Calculated properties

We ran r2SCAN+U on tavorite-type lithium cobalt fluorosulfate and found that its strain ε_max on complete Li removal is 6.4 %.